Simulation summary

Ag2TeS (Cm) / r2SCAN+rVV10 / states at Fermi level with spin-orbit coupling: 0.005 per eV per atom
orthorhombic Ba7Al4Ge9 (Fmm2) / DFT-r2SCAN / nearest neighbours (Al–Ge): 2.46 Å / nearest neighbours (Ba–Ge): 3.35 Å
GdCo2B2 (I4/mmm) / DFT-r2SCAN / absorption of a small sphere in water (400 to 700 nm): 18 μm²/μm³ / absorption of a small sphere in water (700 to 1350 nm): 6.3 μm²/μm³
PoS2 (C2/m) / r2SCAN+rVV10 / mean Bader basin volume (Po): 32.0 Å³ / mean Bader basin volume (S): 24.4 Å³
ι-Ce7O12 / r2SCAN+U / bulk modulus: 146 GPa
HfCuSiP (P4/nmm) / DFT-r2SCAN / mean Bader basin volume (Hf): 13.0 Å³ / mean Bader basin volume (Cu): 11.1 Å³ / mean Bader basin volume (Si): 17.2 Å³ / mean Bader basin volume (P): 18.2 Å³
Rh7Sn3B2 (Cmmm) / DFT-r2SCAN / width of hyperbolic range: 0.00 eV / mean interband ε2 from 800 to 2500 nm: 36
monoclinic TiAu4Zn (C2/m) / DFT-r2SCAN / wavelength (dip in reflectance): 460 nm / reflectance (dip in reflectance): 46 %